Relaxed structures from a DFT study of these cases:
- tetrakis(ethylmethylamido)hafnium adsorbed on a full inhibitor layer of aniline (bound by aniline → C6H6N* + ½ H2; 2.7 per nm²) on bare W(110)
- the reaction [C6H5N]H* + Hf(NEtMe)4 → [C6H5N]Hf(NEtMe)3* + HNEtMe (Hf(NEtMe)4 = tetrakis(ethylmethylamido)hafnium) at a full inhibitor layer of aniline (bound by aniline → C6H6N* + ½ H2; 2.7 per nm²) on bare W(110)
- the reaction Hf(NEtMe)4 → C12H31HfN4* + H* (by C-H scission; Hf(NEtMe)4 = tetrakis(ethylmethylamido)hafnium) at a full inhibitor layer of aniline (bound by aniline → C6H6N* + ½ H2; 2.7 per nm²) on bare W(110)
- the reaction Hf(NEtMe)4 → Hf(NEtMe)3* + NEtMe* (Hf(NEtMe)4 = tetrakis(ethylmethylamido)hafnium) at a full inhibitor layer of aniline (bound by aniline → C6H6N* + ½ H2; 2.7 per nm²) on bare W(110)
- tetrakis(ethylmethylamido)hafnium adsorbed on a full inhibitor layer of aniline (bound by aniline → C6H6N* + ½ H2; 2.7 per nm²), less one molecule per cell, on bare W(110)
- the reaction Hf(NEtMe)4 → C12H31HfN4* + H* (by C-H scission; Hf(NEtMe)4 = tetrakis(ethylmethylamido)hafnium) at a full inhibitor layer of aniline (bound by aniline → C6H6N* + ½ H2; 2.7 per nm²), less one molecule per cell, on bare W(110)

They can include metastable forms and reference structures, such as a clean host or a free molecule. Learned potentials proposed many of the starting structures, and made any amorphous part.

A slab (C36H56HfN8W84), relaxed in r2SCAN+rVV10 with the first 42 atoms held:
185
Lattice="12.9382 0 0 -5.9863 11.47 0 0 0 30" pbc="T T F"
W 3.862 0.273 6
W 11.586 0.819 6
W 6.373 1.365 6
W 1.159 1.912 6
W 8.883 2.458 6
W 3.669 3.004 6
W -1.545 3.55 6
W 6.179 4.096 6
W 0.965 4.643 6
W 8.69 5.189 6
W 3.476 5.735 6
W -1.738 6.281 6
W 5.986 6.827 6
W 0.772 7.374 6
W 8.497 7.92 6
W 3.283 8.466 6
W -1.931 9.012 6
W 5.793 9.558 6
W 0.579 10.104 6
W -4.635 10.651 6
W 3.09 11.197 6
W 0 0 8.235
W 7.724 0.546 8.235
W 2.51 1.092 8.235
W 10.235 1.639 8.235
W 5.021 2.185 8.235
W -0.193 2.731 8.235
W 7.531 3.277 8.235
W 2.317 3.823 8.235
W 10.042 4.37 8.235
W 4.828 4.916 8.235
W -0.386 5.462 8.235
W 7.338 6.008 8.235
W 2.124 6.554 8.235
W -3.09 7.101 8.235
W 4.635 7.647 8.235
W -0.579 8.193 8.235
W 7.145 8.739 8.235
W 1.931 9.285 8.235
W -3.283 9.832 8.235
W 4.441 10.378 8.235
W -0.772 10.924 8.235
W -1.552 3.55 10.439
W 6.189 4.06 10.447
W 0.764 7.404 10.429
W 3.283 8.455 10.446
W 0.589 10.112 10.432
W 3.103 11.174 10.446
W 3.884 0.304 10.469
W 11.589 0.839 10.459
W 6.36 1.354 10.478
W 1.157 1.915 10.528
W 8.886 2.453 10.473
W 3.659 3.003 10.529
W 0.969 4.643 10.49
W 8.7 5.196 10.46
W 3.463 5.74 10.49
W -1.754 6.283 10.465
W 5.985 6.82 10.459
W 8.49 7.922 10.48
W -1.937 9.018 10.465
W 5.799 9.558 10.516
W -4.634 10.657 10.497
W -0.392 5.504 12.541
W 10.257 1.705 12.577
W 7.554 3.299 12.584
W 4.89 4.797 12.639
W 7.296 6.043 12.629
W -0.612 8.182 12.611
W -3.287 9.778 12.609
W 4.394 10.42 12.606
W 7.806 0.563 12.694
W 2.607 1.045 12.688
W -0.187 2.776 12.68
W 10.019 4.392 12.688
W 2.066 6.559 12.651
W -3.046 7.117 12.701
W 4.613 7.643 12.713
W 7.078 8.747 12.692
W 1.919 9.266 12.678
W -0.721 10.913 12.652
W 12.775 0.021 12.834
W 2.261 3.895 12.85
W 5.124 2.113 13.041
N 2.616 5.555 14.408
N 9.934 5.72 14.435
N 1.013 3.072 14.452
C 0.098 9.519 14.527
C -3.812 10.988 14.544
C 6.337 5.159 14.635
C 4 5.94 14.558
C -5.172 10.346 14.587
C 6.201 0.546 14.746
C 1.009 1.673 14.703
C 2.301 10.585 14.745
C 7.657 0.435 14.847
C 2.269 0.964 14.804
C 4.914 4.828 14.771
H 8.995 5.641 14.815
C 6.829 6.524 14.805
C 5.811 7.594 14.827
H -0.501 8.632 14.824
C 1.53 9.363 14.815
C -0.586 10.8 14.78
C 4.399 7.298 14.887
H 7.809 9.304 14.921
C -0.239 1.042 15.028
N 5.578 1.803 14.982
H 7.002 4.361 14.963
H -3.048 10.393 15.052
H 3.331 10.545 15.113
C 6.621 11.105 15.071
H 0.628 3.644 15.2
H 11.853 1.656 15.309
H 2.063 5.573 15.264
H 6.091 8.501 15.35
H 8.185 1.218 15.361
H 3.059 1.358 15.433
H -1.677 3.682 15.397
H 4.588 3.991 15.377
H 3.717 7.965 15.399
H -1.463 10.839 15.412
H 7.671 6.681 15.481
H 1.846 8.548 15.459
H 5.768 10.611 15.522
C -2.116 5.755 15.553
C -1.491 4.58 15.98
H -2.431 7.829 15.973
H 8.061 3.016 16.098
C -1.93 6.921 16.3
H 9.905 1.189 16.463
H 2.008 3.026 16.948
H 6.695 4.848 16.996
H 0.977 10.823 16.979
N 7.802 3.028 17.089
C -0.676 4.573 17.109
H 3.067 5.14 17.05
H -0.327 9.676 17.129
H 8.442 5.061 17.177
Hf 5.62 2.113 17.389
H -0.218 3.645 17.437
C -1.116 6.912 17.428
H -3.474 10.975 17.433
C 9.522 1.199 17.487
H 2.809 1.59 17.521
C 7.587 4.445 17.474
H 4.772 5.274 17.46
H 8.775 0.409 17.581
N 3.983 3.316 17.568
C 0.141 10.536 17.619
C 2.692 2.657 17.728
C 3.85 4.75 17.717
N 5.209 0.166 17.82
H 9.772 3.309 17.762
C -0.476 5.743 17.832
H -2.554 9.515 17.786
C 8.982 2.558 17.875
H -0.979 7.82 18.002
H 10.354 0.956 18.151
C -2.937 10.441 18.22
H 7.47 4.485 18.553
H 0.551 10.183 18.581
H 3.576 5.044 18.738
H 0.156 5.744 18.712
C -1.803 11.289 18.795
H 8.661 2.565 18.915
H -3.651 10.169 19.002
C 2.039 2.829 19.098
H 3.773 0.734 19.232
H 1.153 2.194 19.172
H 1.724 3.859 19.271
N 6.166 2.396 19.414
H 7.105 0.517 19.52
H -1.336 10.746 19.631
H 5.263 4.246 19.703
H 2.728 2.551 19.898
C 6.817 1.345 20.169
C 5.707 3.451 20.302
H 7.732 1.675 20.684
H 7.639 4.417 20.655
H 6.154 0.936 20.951
H 4.896 3.07 20.953
C 6.767 4.072 21.217
H 6.345 4.932 21.741
H 7.119 3.37 21.973

A slab (C33H47HfN7W84), relaxed in r2SCAN+rVV10 with the first 42 atoms held:
172
Lattice="12.9382 0 0 -5.9863 11.47 0 0 0 30" pbc="T T F"
W 3.862 0.273 6
W 11.586 0.819 6
W 6.373 1.365 6
W 1.159 1.912 6
W 8.883 2.458 6
W 3.669 3.004 6
W -1.545 3.55 6
W 6.179 4.096 6
W 0.965 4.643 6
W 8.69 5.189 6
W 3.476 5.735 6
W -1.738 6.281 6
W 5.986 6.827 6
W 0.772 7.374 6
W 8.497 7.92 6
W 3.283 8.466 6
W -1.931 9.012 6
W 5.793 9.558 6
W 0.579 10.104 6
W -4.635 10.651 6
W 3.09 11.197 6
W 0 0 8.235
W 7.724 0.546 8.235
W 2.51 1.092 8.235
W 10.235 1.639 8.235
W 5.021 2.185 8.235
W -0.193 2.731 8.235
W 7.531 3.277 8.235
W 2.317 3.823 8.235
W 10.042 4.37 8.235
W 4.828 4.916 8.235
W -0.386 5.462 8.235
W 7.338 6.008 8.235
W 2.124 6.554 8.235
W -3.09 7.101 8.235
W 4.635 7.647 8.235
W -0.579 8.193 8.235
W 7.145 8.739 8.235
W 1.931 9.285 8.235
W -3.283 9.832 8.235
W 4.441 10.378 8.235
W -0.772 10.924 8.235
W -1.547 3.553 10.436
W 0.766 7.404 10.432
W 3.285 8.456 10.448
W 0.59 10.113 10.434
W 3.101 11.172 10.442
W 3.883 0.295 10.462
W 11.588 0.84 10.454
W 6.358 1.353 10.473
W 1.157 1.916 10.526
W 8.884 2.452 10.47
W 3.654 3.007 10.514
W 6.192 4.065 10.45
W 0.969 4.646 10.492
W 8.701 5.197 10.462
W 3.465 5.741 10.49
W -1.753 6.287 10.468
W 5.99 6.821 10.462
W 8.491 7.919 10.489
W -1.94 9.016 10.472
W 5.801 9.557 10.515
W -4.632 10.655 10.499
W 10.261 1.705 12.568
W 7.552 3.308 12.589
W 4.877 4.814 12.638
W -0.387 5.505 12.552
W 7.303 6.029 12.647
W -0.609 8.199 12.603
W -3.289 9.783 12.621
W 4.395 10.419 12.602
W 7.814 0.563 12.69
W 2.604 1.056 12.679
W -0.181 2.772 12.68
W 10.022 4.384 12.658
W 2.074 6.561 12.653
W -3.04 7.102 12.726
W 4.622 7.644 12.717
W 7.083 8.745 12.697
W 1.919 9.27 12.696
W -0.719 10.909 12.663
W 12.769 0.017 12.819
W 5.095 2.131 12.888
W 2.262 3.901 12.862
N 2.642 5.561 14.412
N 0.983 3.114 14.474
N 9.932 5.655 14.46
C 4.024 5.949 14.58
C 0.12 9.563 14.575
C -5.187 10.379 14.588
C -3.832 11.029 14.553
C 6.229 0.587 14.678
C 0.966 1.715 14.702
C 2.327 10.649 14.717
C 7.69 0.511 14.843
C 2.229 1.011 14.789
N 5.568 1.854 14.837
C 4.948 4.85 14.794
C 6.373 5.164 14.756
H 9.014 5.417 14.822
C 6.837 6.529 14.847
C 5.828 7.604 14.841
C 1.561 9.415 14.826
C -0.561 10.845 14.799
C 4.415 7.312 14.894
H -0.489 8.709 14.906
H 7.797 9.341 14.933
C -0.283 1.077 15.005
C 6.592 11.135 15.049
H -3.068 10.45 15.08
H 3.359 10.609 15.082
H 0.558 3.67 15.214
H 7.022 4.383 15.158
H -0.752 6.938 15.155
H 11.81 1.691 15.295
H 4.578 3.97 15.306
H 2.098 5.53 15.272
H 8.183 1.283 15.43
H 2.992 1.431 15.438
H 7.726 6.726 15.438
H 3.732 7.98 15.401
H 6.106 8.517 15.354
H -1.444 10.889 15.428
C -2.074 5.295 15.462
H 1.892 8.633 15.504
H 5.745 10.637 15.504
C -0.928 6.044 15.735
H 9.738 3.553 16.025
C 10.619 4.152 16.244
C -0.067 5.681 16.77
H 0.99 10.565 16.848
Hf 5.462 2.028 16.951
H 2.317 4.288 17.005
H 0.789 6.312 16.992
H 8.462 5.456 17.132
H 3.98 4.837 17.227
C -1.458 3.792 17.267
H 1.725 2.002 17.358
H 5.963 5.08 17.365
C -0.327 4.559 17.545
N 3.665 2.782 17.579
C 3.221 4.161 17.616
N 6.906 3.26 17.735
H -0.168 9.672 17.829
C 0.484 10.557 17.808
H 2.939 0.843 17.857
H 11.271 2.906 17.857
N 5.751 0.324 18.022
C 2.603 1.874 18.013
C 6.677 4.661 18.078
C 7.92 5.545 18.074
H 7.628 6.59 18.202
H 8.057 1.602 18.326
H 8.952 3.123 18.287
H 0.333 4.285 18.357
C 7.982 2.674 18.522
H 2.982 4.498 18.634
H 1.249 10.417 18.589
H 8.612 5.291 18.878
H 6.207 4.731 19.075
C 5.44 0.527 19.436
C 2.156 2.041 19.464
H -2.422 10.9 19.463
H 5.005 1.527 19.564
H 7.818 2.806 19.604
H 1.693 3.013 19.638
H 1.418 1.277 19.715
H 6.376 0.527 20.018
H -1.033 9.964 20.02
C -1.49 10.954 20.028
H 2.994 1.944 20.155
H -1.731 11.201 21.064

A slab (C30H50HfN7W84), relaxed in r2SCAN+rVV10 with the first 42 atoms held:
172
Lattice="12.9382 0 0 -5.9863 11.47 0 0 0 30" pbc="T T F"
W 3.862 0.273 6
W 11.586 0.819 6
W 6.373 1.365 6
W 1.159 1.912 6
W 8.883 2.458 6
W 3.669 3.004 6
W -1.545 3.55 6
W 6.179 4.096 6
W 0.965 4.643 6
W 8.69 5.189 6
W 3.476 5.735 6
W -1.738 6.281 6
W 5.986 6.827 6
W 0.772 7.374 6
W 8.497 7.92 6
W 3.283 8.466 6
W -1.931 9.012 6
W 5.793 9.558 6
W 0.579 10.104 6
W -4.635 10.651 6
W 3.09 11.197 6
W 0 0 8.235
W 7.724 0.546 8.235
W 2.51 1.092 8.235
W 10.235 1.639 8.235
W 5.021 2.185 8.235
W -0.193 2.731 8.235
W 7.531 3.277 8.235
W 2.317 3.823 8.235
W 10.042 4.37 8.235
W 4.828 4.916 8.235
W -0.386 5.462 8.235
W 7.338 6.008 8.235
W 2.124 6.554 8.235
W -3.09 7.101 8.235
W 4.635 7.647 8.235
W -0.579 8.193 8.235
W 7.145 8.739 8.235
W 1.931 9.285 8.235
W -3.283 9.832 8.235
W 4.441 10.378 8.235
W -0.772 10.924 8.235
W 3.871 0.278 10.442
W 0.757 7.402 10.442
W 0.591 10.104 10.433
W 3.115 11.164 10.423
W 11.591 0.84 10.464
W 6.355 1.362 10.465
W 1.151 1.923 10.533
W 8.882 2.452 10.476
W 3.638 3.014 10.483
W -1.554 3.558 10.451
W 6.205 4.08 10.474
W 0.962 4.648 10.499
W 8.69 5.174 10.464
W 3.462 5.743 10.49
W -1.748 6.295 10.466
W 6 6.813 10.469
W 8.493 7.914 10.485
W 3.289 8.445 10.451
W -1.924 9.033 10.477
W 5.809 9.55 10.517
W -4.63 10.662 10.5
W 7.85 0.52 12.6
W 10.257 1.69 12.594
W 10.016 4.365 12.609
W 4.853 4.858 12.639
W -0.441 5.529 12.58
W -3.093 7.133 12.623
W -0.614 8.236 12.646
W -3.28 9.827 12.625
W 4.415 10.408 12.585
W 2.634 1.068 12.707
W 5.03 2.153 12.657
W -0.197 2.792 12.703
W 7.518 3.259 12.712
W 7.368 5.993 12.721
W 2.055 6.557 12.67
W 4.638 7.615 12.726
W 7.103 8.734 12.699
W 1.935 9.237 12.671
W -0.683 10.929 12.703
W 12.798 0.025 12.831
W 2.273 3.913 12.871
N 6.269 2.105 14.373
N 2.669 5.573 14.435
N 1.002 3.104 14.473
C 6.608 0.702 14.555
C 4.052 5.974 14.597
C -5.087 10.366 14.612
C -3.736 11.032 14.585
C 1.015 1.697 14.69
C 0.091 9.753 14.709
C 2.46 10.503 14.706
C 8.024 0.434 14.765
C 2.297 1.023 14.823
C 4.982 4.883 14.827
C 5.858 7.643 14.832
C 1.52 9.42 14.846
C -0.389 11.139 14.836
C 6.402 5.21 14.864
C 6.859 6.564 14.907
C 4.437 7.346 14.889
C -0.218 1.044 15.023
H 7.895 9.327 14.952
H -0.585 8.992 15.114
H 3.483 10.319 15.057
H -2.954 10.486 15.117
C 6.685 11.106 15.073
H 6.051 2.598 15.24
H 0.607 3.649 15.236
H 8.624 1.152 15.313
H 11.869 1.642 15.33
H 7.07 4.471 15.296
H 2.131 5.561 15.3
H 6.126 8.564 15.337
H 8.928 3.338 15.441
H 4.607 4.017 15.366
H 3.756 8.008 15.411
H 3.004 1.43 15.542
H 7.77 6.761 15.463
H -2.84 8.029 15.452
H 1.779 8.56 15.455
H 5.844 10.596 15.526
H -1.234 11.375 15.476
H -0.972 6.469 15.792
H 10.269 4.389 15.865
C 9.644 3.576 16.246
H 10.28 2.682 16.373
C -2.912 8.102 16.557
H -3.953 8.314 16.809
C -1.07 6.636 16.884
H -2.304 8.973 16.857
H -0.473 7.54 17.099
H 7.236 2.797 17.237
N -2.464 6.889 17.205
H 0.571 5.31 17.322
H 5.629 6.839 17.431
N 8.987 3.938 17.484
H -1.009 4.532 17.454
H 7.258 9.361 17.542
C -0.464 5.464 17.638
H 6.289 5.238 17.674
H 8.609 1.916 17.884
C 8.092 2.888 17.932
C 6.164 6.212 18.154
H 5.669 8.93 18.185
Hf 9.23 5.757 18.375
N 7.454 6.763 18.53
C 6.7 9.159 18.459
H -0.464 5.642 18.715
H 5.511 6.08 19.032
H 6.688 10.075 19.054
C 7.58 3.108 19.346
C 7.335 8.019 19.256
H 7.106 4.088 19.464
H 6.831 2.358 19.603
H 8.336 8.335 19.574
H 8.391 3.036 20.071
H 10.577 3.517 20.083
N -2.734 5.556 20.165
H 6.753 7.869 20.181
H -2.587 7.651 20.265
C -2.17 4.359 20.757
H -1.071 4.458 20.819
C -2.342 6.766 20.862
H -1.253 6.793 21.031
H -2.831 6.889 21.837
H 9.143 3.938 22.13
C 10.231 4.029 22.148
H 10.652 3.089 22.51
H -2.448 4.806 22.869

A slab (C30H50HfN7W84), relaxed in r2SCAN+rVV10 with the first 42 atoms held:
172
Lattice="12.9382 0 0 -5.9863 11.47 0 0 0 30" pbc="T T F"
W 3.862 0.273 6
W 11.586 0.819 6
W 6.373 1.365 6
W 1.159 1.912 6
W 8.883 2.458 6
W 3.669 3.004 6
W -1.545 3.55 6
W 6.179 4.096 6
W 0.965 4.643 6
W 8.69 5.189 6
W 3.476 5.735 6
W -1.738 6.281 6
W 5.986 6.827 6
W 0.772 7.374 6
W 8.497 7.92 6
W 3.283 8.466 6
W -1.931 9.012 6
W 5.793 9.558 6
W 0.579 10.104 6
W -4.635 10.651 6
W 3.09 11.197 6
W 0 0 8.235
W 7.724 0.546 8.235
W 2.51 1.092 8.235
W 10.235 1.639 8.235
W 5.021 2.185 8.235
W -0.193 2.731 8.235
W 7.531 3.277 8.235
W 2.317 3.823 8.235
W 10.042 4.37 8.235
W 4.828 4.916 8.235
W -0.386 5.462 8.235
W 7.338 6.008 8.235
W 2.124 6.554 8.235
W -3.09 7.101 8.235
W 4.635 7.647 8.235
W -0.579 8.193 8.235
W 7.145 8.739 8.235
W 1.931 9.285 8.235
W -3.283 9.832 8.235
W 4.441 10.378 8.235
W -0.772 10.924 8.235
W 3.871 0.277 10.443
W 0.757 7.402 10.441
W 3.29 8.445 10.45
W 0.591 10.105 10.431
W 3.116 11.164 10.42
W 11.59 0.839 10.464
W 6.354 1.363 10.463
W 1.151 1.922 10.533
W 8.882 2.453 10.477
W 3.639 3.013 10.484
W -1.555 3.557 10.451
W 6.205 4.081 10.475
W 0.961 4.647 10.498
W 8.689 5.175 10.466
W 3.462 5.742 10.49
W -1.748 6.295 10.466
W 6 6.813 10.47
W 8.493 7.914 10.487
W -1.925 9.033 10.477
W 5.81 9.55 10.516
W -4.628 10.662 10.501
W 7.85 0.519 12.589
W 10.254 1.695 12.599
W 10.015 4.365 12.613
W 4.852 4.856 12.639
W -0.442 5.529 12.579
W -3.093 7.131 12.626
W -0.611 8.236 12.642
W -3.276 9.827 12.629
W 4.412 10.409 12.584
W 2.634 1.068 12.708
W 5.034 2.15 12.655
W -0.199 2.794 12.704
W 7.52 3.262 12.718
W 7.366 5.993 12.729
W 2.056 6.557 12.667
W 4.638 7.612 12.726
W 7.103 8.738 12.697
W 1.935 9.234 12.671
W -0.684 10.927 12.707
W 12.797 0.028 12.827
W 2.271 3.912 12.871
N 6.288 2.113 14.366
N 2.659 5.571 14.43
N 0.999 3.107 14.47
C 6.632 0.712 14.553
C 4.041 5.969 14.595
C -5.091 10.372 14.603
C -3.739 11.036 14.583
C 1.009 1.701 14.689
C 0.117 9.763 14.715
C 2.487 10.511 14.681
C 8.051 0.443 14.75
C 2.293 1.027 14.823
C 4.965 4.873 14.83
C 5.853 7.629 14.836
C 1.546 9.428 14.842
C -0.364 11.148 14.838
C 6.383 5.193 14.88
C 6.845 6.544 14.916
C 4.431 7.34 14.889
H 7.887 9.332 14.94
C -0.224 1.048 15.023
H 3.513 10.328 15.027
H -0.555 9.002 15.125
H -2.958 10.488 15.118
C 6.68 11.11 15.066
H 6.056 2.601 15.23
H 0.61 3.656 15.233
H 8.667 1.16 15.282
H 11.862 1.645 15.331
H 7.05 4.454 15.311
H 2.116 5.566 15.292
H 6.128 8.55 15.338
H 4.581 4.006 15.361
H 3.752 8.006 15.408
H 2.997 1.434 15.545
H 7.757 6.733 15.469
H -2.355 7.499 15.471
H 1.807 8.575 15.46
H 5.841 10.596 15.518
H -1.205 11.385 15.484
H 8.828 3.262 15.764
H -0.241 6.522 15.791
H 10.125 4.419 16.005
H -3.809 7.947 16.367
C 9.553 3.632 16.504
C -2.722 7.86 16.45
H -2.322 8.878 16.595
H 10.242 2.794 16.72
H -0.46 5.11 16.836
C -0.129 6.154 16.817
H 7.315 1.919 16.942
H 0.934 6.187 17.081
H 7.668 9.415 17.341
H 6.324 3.272 17.525
H 5.569 7.094 17.494
N -2.369 6.995 17.555
N 8.938 4.136 17.71
C 7.034 2.495 17.824
C -0.941 6.978 17.818
H -0.554 8.011 17.828
H 5.997 9.281 17.906
H 6.04 5.473 17.974
C 7.033 9.403 18.228
C 6.029 6.514 18.304
H 6.526 1.813 18.51
C 8.258 3.115 18.494
Hf 9.152 5.959 18.6
N 7.375 6.944 18.617
H 7.115 10.377 18.715
H 8.964 2.305 18.753
H -0.771 6.579 18.824
H 5.371 6.588 19.183
C 7.45 8.285 19.18
H 7.948 3.562 19.449
H 8.488 8.473 19.5
H -1.639 4.469 19.662
H 6.837 8.343 20.096
N 9.814 5.661 20.505
C -1.977 4.782 20.662
H 9.878 2.951 21.068
H -1.133 5.338 21.105
H -1.348 2.895 21.516
C 10.701 3.528 21.493
H 8.563 6.971 21.551
C 9.345 6.235 21.747
H -2.781 6.746 22.287
H 8.919 5.489 22.431
H 10.448 3.778 22.523

A slab (C30H50HfN7W84), relaxed in r2SCAN+rVV10 with the first 42 atoms held:
172
Lattice="12.9382 0 0 -5.9863 11.47 0 0 0 30" pbc="T T F"
W 3.862 0.273 6
W 11.586 0.819 6
W 6.373 1.365 6
W 1.159 1.912 6
W 8.883 2.458 6
W 3.669 3.004 6
W -1.545 3.55 6
W 6.179 4.096 6
W 0.965 4.643 6
W 8.69 5.189 6
W 3.476 5.735 6
W -1.738 6.281 6
W 5.986 6.827 6
W 0.772 7.374 6
W 8.497 7.92 6
W 3.283 8.466 6
W -1.931 9.012 6
W 5.793 9.558 6
W 0.579 10.104 6
W -4.635 10.651 6
W 3.09 11.197 6
W 0 0 8.235
W 7.724 0.546 8.235
W 2.51 1.092 8.235
W 10.235 1.639 8.235
W 5.021 2.185 8.235
W -0.193 2.731 8.235
W 7.531 3.277 8.235
W 2.317 3.823 8.235
W 10.042 4.37 8.235
W 4.828 4.916 8.235
W -0.386 5.462 8.235
W 7.338 6.008 8.235
W 2.124 6.554 8.235
W -3.09 7.101 8.235
W 4.635 7.647 8.235
W -0.579 8.193 8.235
W 7.145 8.739 8.235
W 1.931 9.285 8.235
W -3.283 9.832 8.235
W 4.441 10.378 8.235
W -0.772 10.924 8.235
W 3.869 0.271 10.442
W 0.758 7.404 10.438
W 3.29 8.453 10.447
W 0.591 10.107 10.426
W 3.121 11.171 10.413
W 11.592 0.836 10.469
W 6.348 1.366 10.452
W 1.152 1.913 10.531
W 8.892 2.468 10.478
W 3.634 3.014 10.482
W -1.553 3.552 10.453
W 6.201 4.082 10.46
W 0.965 4.646 10.492
W 8.692 5.185 10.472
W 3.457 5.746 10.486
W -1.757 6.286 10.479
W 5.996 6.82 10.462
W 8.496 7.915 10.497
W -1.929 9.022 10.486
W 5.813 9.55 10.518
W -4.629 10.654 10.506
W 7.846 0.543 12.55
W 10.24 1.708 12.626
W 5.03 2.154 12.642
W 4.845 4.865 12.633
W -0.399 5.548 12.56
W -0.597 8.255 12.637
W -3.263 9.803 12.644
W 4.415 10.427 12.583
W 2.634 1.059 12.705
W -0.174 2.79 12.684
W 7.501 3.283 12.7
W 9.998 4.405 12.742
W 7.311 5.998 12.661
W 2.074 6.574 12.663
W -3.046 7.116 12.705
W 4.625 7.622 12.721
W 7.09 8.736 12.71
W 1.932 9.248 12.676
W -0.68 10.94 12.702
W 12.816 0.002 12.832
W 2.261 3.902 12.862
H 10.982 3.019 13.774
N 6.298 2.158 14.342
N 2.648 5.575 14.427
C 6.666 0.766 14.528
N 1.005 3.061 14.462
C 4.031 5.976 14.587
C -5.041 10.329 14.635
C 2.541 10.589 14.616
C -3.693 11.007 14.59
C 8.092 0.523 14.7
C 1.038 1.657 14.688
H -0.443 6.016 14.72
H -3.117 6.624 14.727
C 0.18 9.817 14.703
C 2.328 0.999 14.825
C 4.958 4.882 14.813
C 6.38 5.208 14.811
C 9.976 5.465 14.753
C 5.839 7.644 14.818
C 1.612 9.497 14.831
C -0.318 11.194 14.824
C 6.842 6.566 14.865
C 4.419 7.348 14.883
C -0.182 0.99 15.045
H 7.951 9.291 14.975
H 3.576 10.42 14.955
H 8.991 5.135 15.108
H -0.488 9.055 15.108
H -2.901 10.465 15.118
C 6.737 11.061 15.106
H 8.704 1.261 15.214
H 6.043 2.639 15.205
H 0.611 3.6 15.228
H 7.046 4.458 15.231
H 11.885 1.577 15.312
H 2.111 5.559 15.293
H 6.115 8.56 15.327
H 4.591 4.024 15.372
H 7.741 6.759 15.436
H 3.743 8.01 15.412
H 3.039 1.42 15.532
H 1.895 8.681 15.486
H 5.89 10.546 15.542
H -1.148 11.421 15.489
N -2.037 5.176 15.837
C -0.715 5.74 15.773
H 0.033 5.014 16.113
H -1.305 7.738 16.352
H 0.441 7.442 16.485
C -0.549 6.997 16.618
H 7.211 2.016 16.893
H -3.489 7.282 16.907
H 9.062 0.611 17.238
H -0.577 2.744 17.173
H 10.667 1.3 17.373
H 7.263 3.704 17.45
H 1.8 2.533 17.457
N 9.106 2.69 17.542
H 1.466 4.273 17.498
C 7.658 2.7 17.63
Hf 10.236 4.42 17.634
H -0.674 6.749 17.676
H 7.893 7.453 17.735
C 9.653 1.358 17.788
C 8.96 7.228 17.881
C 1.306 3.326 18.021
C -0.182 3.01 18.167
N 9.148 5.92 18.486
H -3.559 8.026 18.513
H 7.284 2.381 18.615
N -1.004 4.088 18.7
H -0.284 2.095 18.776
H 1.795 3.397 18.994
C 9.706 0.958 19.261
H 4.149 11.43 19.372
H 7.329 5.921 19.538
H 8.71 0.94 19.708
C 8.41 5.833 19.737
H 10.318 1.665 19.827
H 8.428 3.67 19.935
H 0.455 5.093 19.867
C -0.534 4.625 19.957
H -1.222 5.395 20.31
H 8.669 6.699 20.368
C 8.68 4.557 20.517
H -0.46 3.851 20.736
H 9.729 4.482 20.81
H 8.079 4.538 21.428
